First-principles data

- orthorhombic Hf$_{4}$CN$_{3}$ (space group #65): r²SCAN contrast of the reflectance between polarisations at 532 nm 4 points
- orthorhombic ordered Be$_{2}$Ge$_{0.5}$Si$_{0.5}$ (space group #65): SCAN energy of formation 0.6 eV/atom
- tetragonal Ag$_{2}$CuSbTe$_{4}$ (space group #121): the Boltzmann equation for a metal (r2SCAN, scaled by Ziman's formula, with PBEsol's spin-orbit correction) phonon-limited resistivity at 77 K by Ziman's formula in r2SCAN, with any correction for spin-orbit coupling 30.19 μΩ cm
- orthorhombic ScTeI (space group #59): rev-vdW-DF2 net moment 0.0 μB/atom
- triclinic SrCa$_{6}$Pd$_{3}$O$_{12}$ (space group #1): r²SCAN shear modulus 57 GPa, Young's modulus 147 GPa
- orthorhombic PbHfS$_{3}$(101) surface (space group #62): r2SCAN+rVV10 surface energy 0.7 J/m2
- trigonal BaGa$_{2}$H (space group #156): PBEsol density 5.64 g/cm³, energy above competing phases 87 meV/atom, states at Fermi level 0.56 per eV per atom
- uvarovite garnet Ca$_{3}$Cr$_{2}$Si$_{3}$O$_{12}$(110) surface: r²SCAN surface energy 1.8 J/m2